Calculated properties

## α-cristobalite SiO2(101) with a single-silanol density of 4.9 nm⁻², band of the antisymmetric Si-H stretch of SiH3 bonded to O (one mode per cell) at the reacting site after the step Hf-O-H* + SiH3(NiPr2) → Hf-O-SiH3* + HNiPr2 (earlier: HfCl4 binds at O-H and loses Cl as HCl, then H2O replaces the grafted group's Cl with OH, releasing HCl (three times)), 1.6 nm² cell
rev-vdW-DF2 results
remark: the product may have lower forms
avg. bond length (stretching bonds): 1.493 Å

## β-Si3N4(0001) with 6.0 NH2 and 6.0 NH per nm², band of the N-C stretch of CH3 bonded to N (mixed with the C-C stretch of CH3 bonded to C; the 2nd highest in wavenumber of 3 such; one mode per cell) at the reacting site after the step N-H* + Hf(NEtMe)4 → N-Hf(NEtMe)3* + HNEtMe, 1.5 nm² cell
r2SCAN+rVV10 results
remark: the product may have lower forms
avg. bond length (stretching bonds): 1.451 Å
Cartesian IFC between the bonded atoms in the bond direction: 19.5 eV/Å²
participation of the named motion in the band: 34 %

## H-covered In0.5Ga0.5P(001)-2×2, band of the P-H stretch of PH bonded to Ga, In and P (one mode per cell) at the reacting site before the step PH3(g) + H* → PH2* + H2(g) (at a surface P atom; with one H on each dimer), 1.3 nm² cell
r2SCAN+rVV10 results
avg. bond length (stretching bonds): 1.414 Å
Cartesian IFC between the bonded atoms in the bond direction: 20.3 eV/Å²

## otherwise H-terminated Si(110), band of the symmetric C-H stretch of CH3 bonded to Si (one mode per cell) at the reacting site before the step SiH2CH3* → SiH* + CH4(g) (at two bonded surface atoms (Si-SiH2CH3 and Si-H)), 1.3 nm² cell
rev-vdW-DF2 results
avg. bond length (stretching bonds): 1.102 Å